Simulation summary

1. Cd1 Cu4 Sn1 in P63mc: DFT (r2SCAN) bulk modulus 115 GPa
2. Al2 P4 Rb2 Ti1 in P42/mcm: r²SCAN+rVV10 volume per atom 25 Å³/atom